## CdZn2In2O6 (space group #160), biaxially strained by -3% in the (11-20) plane
SevenNet-0 (machine-learned potential) results
remark: without LO-TO splitting
top optical phonon: 632 cm-1

## Ga4BP4Sb (space group #160), at a pressure of 6 GPa
PET-OMAD-S (machine-learned potential) results
remark: without LO-TO splitting
top optical phonon: 593 cm-1

## Sm2SbO2 (space group #139)
SevenNet-l3i5 (machine-learned potential) results
remark: without LO-TO splitting
top optical phonon: 490 cm-1

## MgZn3W4O16 (space group #3)
PBEsol results
remark: without LO-TO splitting
top optical phonon: 888 cm-1